DFT results

r²SCAN+rVV10 run on NiMnI [P4/nmm] finished: heat of formation = 0.0 eV per atom
r²SCAN+rVV10 run on TlTaSe₃ [P6₃mc] finished: heat of formation = -0.7 eV per atom
DFT (r2SCAN) run on Ba₃Pb₃V₄O₁₆ [P1] finished: heat of formation = -2.6 eV per atom
DFT (r2SCAN) run on MgRhPb [Pnma] finished: heat of formation = -0.3 eV per atom
r²SCAN+rVV10 run on RbMnBe₃As₃ [P4mm] finished: heat of formation = -0.4 eV per atom
r²SCAN+U run on Mn₂PtO₆ [P4₂/mnm] finished: heat of formation = -1.5 eV per atom
DFT (r2SCAN) run on Li₃ScBr₄Cl₂ [C2] finished: heat of formation = -2.0 eV per atom
DFT (r2SCAN) run on SrMg(CO₃)₂ [R32] finished: heat of formation = -2.3 eV per atom
r²SCAN+U run on perovskite YTiO₃ [Pnma] finished: heat of formation = -3.6 eV per atom
r²SCAN+rVV10 run on W₃Si₆C₆N₁₄ [P-62m] finished: heat of formation = -0.8 eV per atom
HSEsol run on K₂PtAs₂ [Cmcm] finished: heat of formation = -0.6 eV per atom
r²SCAN+U+rVV10 run on VCl₃ [C2/c] finished: heat of formation = -1.5 eV per atom [lab value: VCl3 (R-3): formation enthalpy -580.7 kJ/mol (298 K)]
DFT (PBE) run on Mg₃Ir₅B₂ [P4/mbm] finished: heat of formation = -0.4 eV per atom
r²SCANh run on Ba₃PbHf₂O₉ [P-3m1] finished: heat of formation = -3.1 eV per atom
DFT (r2SCAN) run on SrCaZn2 [Pmmn] finished: heat of formation = -0.2 eV per atom
PBE0 run on Ba₂LaOsO₆ [R-3] finished: heat of formation = -2.5 eV per atom